Calculations on Ba8Ge2P in C2/m with r²SCAN yield a Vzz at the Ge nucleus of 4.73 ×10²¹ V/m², an asymmetry parameter of the electric field gradient at Ge of 0.23, a magnitude of CQ(Ge) of 22.4 MHz, a highest NQR transition frequency for Ge of 3.72 MHz, a Vzz at the P nucleus of 3.20 ×10²¹ V/m² and an asymmetry parameter of the electric field gradient at P of 0.52.
With r²SCAN, we obtain for La3AuSn3 in C2/m a Vzz at the Au nucleus of 10.0 ×10²¹ V/m², an asymmetry parameter of the electric field gradient at Au of 0.08, a magnitude of CQ(Au) of 132 MHz and a highest NQR transition frequency for Au of 66.3 MHz.
With r2SCAN0, we obtain for full-Heusler Fe2VSn a formation enthalpy of 0.08 eV per atom.
Calculations on electrons in the conduction band of ε-bismuth oxide in Pccn with r2SCAN + spin-orbit coupling yield a S (300 K, doping 1e+21 cm⁻³) of -39 μV/K.
With r²SCAN, we obtain for Sc2PtCu2AuAl2 in P-4m2 a Vzz at the Au nucleus of -1.50 ×10²¹ V/m², an asymmetry parameter of the electric field gradient at Au of 0.00, a magnitude of CQ(Au) of 19.8 MHz and a highest NQR transition frequency for Au of 9.92 MHz.
Calculations on V on La's site in BaLa2O4 in Fd-3m with r2SCAN with HSE06 band edges (remark: further charges may be stable) yield a (2+/1+) charge transition level above the VBM of 2.80 eV, a (2+/1+) charge transition level below the CBM of 2.04 eV, a (1+/0) charge transition level above the VBM of 3.56 eV, a (1+/0) charge transition level below the CBM of 1.28 eV, a (0/1−) charge transition level above the VBM of 4.11 eV and a (0/1−) charge transition level below the CBM of 0.72 eV.
Calculations on V2CoNi5 in Pbam with r2SCAN + spin-orbit coupling yield an orbital magnetic moment of cobalt with spins along the a axis of 0.046 μB and an orbital moment μL of Co for b-axis magnetisation of 0.047 μB.
With GW (G0W0@r2SCAN), we obtain for Cu2ZnSiSe4 in I-4 a calculated bandgap of 1.96 eV. Experimentally, Cu2ZnSiSe4 (wurtz-stannite, Pmn21) has a band gap of 2.2 eV (300 K, indirect).
Calculations on a hafnium-on-barium substitution in tetragonal perovskite barium titanate with DD-RSH-CAM (remark: further charges may be stable; By its imaginary polar vibration the perfect crystal would distort at 0 K, and these numbers are for the undistorted form; this method failed its lab check on such levels) yield a (2+/1+) charge transition level below the CBM of 0.75 eV.
With r2SCAN + spin-orbit coupling, we obtain for TaCoAs in Pnma a magnetocrystalline anisotropy K of 0.94 MJ/m³, a magnetic anisotropy energy (MAE) of 0.24 meV per magnetic atom, a μ₀H_a of 11 T, a magnetic hardness parameter κ of 4.87 and a BH_max limit of 10 kJ/m³.
With r2SCAN+rVV10 with HSE06 band edges, we obtain for the rhombohedral GeSb2Te4(0001)/hexagonal WSe2(0001) interface (remark: this method missed its lab check) a conduction band step from the substrate to the film of -0.85 eV.
With r2SCAN+U, we obtain for FeNbF6 in P-1 a root-mean-square displacement of Fe along one axis at 298 K of 0.108 angstrom, a root-mean-square displacement of Nb along one axis at 298 K of 0.099 angstrom and a root-mean-square displacement of F along one axis at 298 K of 0.145 angstrom.